Computed values

rev-vdW-DF2 gives Cu(111) with adsorbed SiH2OC(CF3)(CHC(CF3)(O)) (remark: some starts fell apart, so it may be short-lived) a shortest bond from adsorbate O to surface Cu of 2.10 Å, a shortest bond from adsorbate Si to surface Cu of 2.29 Å, a shortest bond from adsorbate H to surface Cu of 1.79 Å, a longest O-C bond length within the adsorbate of 1.31 Å, a longest C-C bond length within the adsorbate of 1.55 Å and a O-Si bond length within the adsorbate of 1.74 Å.